Q: What does hybrid DFT (HSE06) give for arsenic occupying an indium lattice site near the interface of HfO$_2$ on In-terminated InAs(001) (6.7 Å into the InAs from interface 2, the lower cation-terminated (001) face of InAs against HfO2, at a site bonded to 4 As) (remark: one site in one model; one charge is only metastable; this method missed its lab check)?
A: The ε$_{vert}$(+1→0) − E$_{VBM}$(InAs) is 0.73 eV, the E$_{relax}$ after vertical transition (+1 → 0) is 0.16 eV, the ε$_{vert}$(0→+1) − E$_{VBM}$(InAs) is 0.40 eV, the E$_{relax}$ after vertical transition (0 → +1) is 0.17 eV and the mass-weighted distortion ΔQ (+1/0) is 2.6 amu^½ Å.